Calculations on Pd$_{8}$SnAs$_{2}$ (space group No. 2) with r2SCAN meta-GGA yield a mean Bader charge on palladium atoms of -0.15 e, a mean Bader charge on tin atoms of 0.82 e and a mean Bader charge on arsenic atoms of 0.17 e.
Calculations on HfTi$_{2}$Ni$_{4}$As$_{4}$ (space group No. 6) with r2SCAN meta-GGA yield a mean Bader charge on hafnium atoms of 1.62 e, a mean Bader charge on titanium atoms of 1.44 e, a mean Bader charge on nickel atoms of -0.20 e and a mean Bader charge on arsenic atoms of -0.93 e.
With r2SCAN meta-GGA, we obtain for Au$_{5}$In$_{2}$ (space group No. 12) a mean Bader charge on gold atoms of -0.34 e and a mean Bader charge on indium atoms of 0.86 e.
With r2SCAN+rVV10, we obtain for BaCrSe$_{3}$ (space group No. 20) a mean Bader charge on barium atoms of 1.50 e, a mean Bader charge on chromium atoms of 1.21 e and a mean Bader charge on selenium atoms of -0.90 e.
With r2SCAN meta-GGA, we obtain for La$_{2}$NiPt$_{3}$Zn$_{4}$ (space group No. 115) a mean Bader charge on lanthanum atoms of 1.65 e, a mean Bader charge on nickel atoms of -0.24 e, a mean Bader charge on platinum atoms of -1.32 e and a mean Bader charge on zinc atoms of 0.23 e.
Calculations on SrCa3Si2 (space group Pmc21) with r2SCAN meta-GGA yield a mean Bader charge on strontium atoms of 1.29 e, a mean Bader charge on calcium atoms of 1.31 e and a mean Bader charge on silicon atoms of -2.61 e.
Calculations on Bi$_{4}$(BO$_{3}$)$_{4}$(O$_{2}$) (space group No. 2) with r2SCAN meta-GGA yield a mean Bader charge on bismuth atoms of 2.02 e, a mean Bader charge on boron atoms of 2.41 e and a mean Bader charge on oxygen atoms of -1.26 e.
With r2SCAN meta-GGA, we obtain for Ru$_{3}$Sn$_{2}$S$_{2}$ (space group No. 166) a mean Bader charge on ruthenium atoms of -0.04 e, a mean Bader charge on tin atoms of 0.74 e and a mean Bader charge on sulfur atoms of -0.68 e.
Calculations on LaYSb2 (space group R-3m) with r2SCAN+rVV10 yield a mean Bader charge on lanthanum atoms of 1.59 e, a mean Bader charge on yttrium atoms of 1.75 e and a mean Bader charge on antimony atoms of -1.67 e.
Calculations on C$_{12}$H$_{16}$Cl$_{2}$N$_{2}$Si (space group No. 2) with r2SCAN+rVV10 yield a mean Bader charge on nitrogen atoms of -1.51 e, a mean Bader charge on hydrogen atoms of -0.02 e, a mean Bader charge on silicon atoms of 2.93 e, a mean Bader charge on carbon atoms of 0.16 e and a mean Bader charge on chlorine atoms of -0.78 e.
Calculations on K3P (space group P63/mmc) with r2SCAN+rVV10 yield a mean Bader charge on potassium atoms of 0.69 e and a mean Bader charge on phosphorus atoms of -2.08 e.
With r2SCAN meta-GGA, we obtain for La$_{2}$Ag$_{4}$InSn$_{3}$ (space group No. 115) a mean Bader charge on lanthanum atoms of 1.55 e, a mean Bader charge on silver atoms of -0.57 e, a mean Bader charge on indium atoms of 0.08 e and a mean Bader charge on tin atoms of -0.29 e.
Calculations on Cs3Bi5Cu2S10 (space group Pnnm) with r2SCAN+rVV10 yield a mean Bader charge on cesium atoms of 0.81 e, a mean Bader charge on bismuth atoms of 1.35 e, a mean Bader charge on copper atoms of 0.46 e and a mean Bader charge on sulfur atoms of -1.01 e.
With r2SCAN meta-GGA, we obtain for Ti5C4N (space group Immm) a mean Bader charge on titanium atoms of 1.82 e, a mean Bader charge on carbon atoms of -1.84 e and a mean Bader charge on nitrogen atoms of -1.74 e.
Calculations on Hf8Si (space group I4/mmm) with r2SCAN meta-GGA yield a mean Bader charge on hafnium atoms of 0.22 e and a mean Bader charge on silicon atoms of -1.71 e.
Calculations on Ba$_{8}$IrPt$_{2}$Au (space group No. 65) with r2SCAN meta-GGA yield a mean Bader charge on barium atoms of 0.93 e, a mean Bader charge on iridium atoms of -2.14 e, a mean Bader charge on platinum atoms of -1.86 e and a mean Bader charge on gold atoms of -1.60 e.
Calculations on Ni$_{3}$Au$_{3}$Te$_{8}$ (space group No. 166) with r2SCAN+rVV10 yield a mean Bader charge on nickel atoms of 0.13 e, a mean Bader charge on gold atoms of -0.32 e and a mean Bader charge on tellurium atoms of 0.07 e.
Calculations on Rb2PuI4Cl2 (space group C2/m) with r2SCAN+U yield a mean Bader charge on rubidium atoms of 0.87 e, a mean Bader charge on plutonium atoms of 2.01 e, a mean Bader charge on iodine atoms of -0.60 e and a mean Bader charge on chlorine atoms of -0.69 e.
With r2SCAN meta-GGA, we obtain for ScCu$_{3}$Al$_{2}$ (space group No. 194) a mean Bader charge on scandium atoms of 1.57 e, a mean Bader charge on copper atoms of -1.39 e and a mean Bader charge on aluminum atoms of 1.30 e.
Calculations on Fe2Pd3Cu3 (space group Immm) with r2SCAN meta-GGA yield a mean Bader charge on iron atoms of 0.47 e, a mean Bader charge on palladium atoms of -0.43 e and a mean Bader charge on copper atoms of 0.11 e.
With r2SCAN meta-GGA, we obtain for SrNi$_{2}$Sn (space group No. 194) a mean Bader charge on strontium atoms of 1.37 e, a mean Bader charge on nickel atoms of -0.55 e and a mean Bader charge on tin atoms of -0.27 e.
Calculations on Sr$_{2}$LuSbO$_{6}$ (space group No. 148) with r2SCAN meta-GGA yield a mean Bader charge on strontium atoms of 1.63 e, a mean Bader charge on lutetium atoms of 2.19 e, a mean Bader charge on antimony atoms of 3.07 e and a mean Bader charge on oxygen atoms of -1.42 e.
Calculations on Ba$_{2}$YAlO$_{5}$ (space group No. 14) with r2SCAN meta-GGA yield a mean Bader charge on barium atoms of 1.55 e, a mean Bader charge on yttrium atoms of 2.20 e, a mean Bader charge on aluminum atoms of 2.54 e and a mean Bader charge on oxygen atoms of -1.57 e.
Calculations on Ba$_{5}$Au$_{2}$In (space group No. 140) with r2SCAN meta-GGA yield a mean Bader charge on barium atoms of 1.00 e, a mean Bader charge on gold atoms of -1.45 e and a mean Bader charge on indium atoms of -2.07 e.